compound, space group, system, functional, result
Ir2ZnGa, "Fm-3m, cubic", -, DFT (PBEsol), volume per atom 13.5 Å3/atom
Co4Cu3, "I4/mmm, tetragonal", on the lattice of Co4Pt3, EAM (force field), bulk modulus K 100 GPa
In2TiF6, "P-3m1, trigonal", "+2.4% uniaxial strain along [1-100], other dimensions held", N12-SX, calculated smallest valence-to-conduction band gap at the same k-point 3.583 eV
Pb3Sn3S4Se2, "C2/m, monoclinic", -, DFT (PBEsol), calculated band-gap energy 0.00 eV
Pb2HgS2Br2, "C2/m, monoclinic", -, HSE06 hybrid DFT, calculated smallest valence-to-conduction band gap at the same k-point 3.022 eV
PtTl2F6, "P-3m1, trigonal", -3% uniaxial strain along [1-100], DFT (PBEsol), optical reflectance for 589 nm light 14.11 %; RI at 589 nm 2.203; 589 nm extinction coefficient 0.004; RI at 193 nm 2.658; 193 nm extinction coefficient 1.095
Ag8Cu, "P-3m1, trigonal", -, LAK, calculated band-gap energy 0.00 eV
MnPd2Al4, R-3m, spins alternating (10-11) planes, HISS, magnetization M 0.00 Bohr magnetons per atom